GGA-PBEsol run on B1 hafnium nitride, (100) face finished: E_vac − EF = 2.3 eV; vs measured: HfN (Fm-3m): work function = 3.7 eV
r²SCAN run on Sc2B3C (Fmmm, no. 69), (021) face finished: E_vac − EF = 3.8 eV
r²SCAN run on HfNi2Pt (P4/mmm), (212) surface, no spin finished: E_vac − EF = 4.3 eV
r²SCAN run on Hf2C (P-3m1, no. 164), (01-13) face finished: E_vac − EF = 3.7 eV
r²SCAN run on FeIrAl2 (I4/mmm, no. 139), (100) face finished: E_vac − EF = 4.9 eV
r²SCAN run on Y5Si3C (P6_3/mcm, no. 193), (10-12) face finished: E_vac − EF = 3.3 eV
r²SCAN run on Sc4P3 (I4/mmm, no. 139), (100) face finished: E_vac − EF = 3.7 eV
r²SCAN run on tantalum hemicarbide (Ta2C) (Pbcn, no. 60), (121) face finished: E_vac − EF = 4.5 eV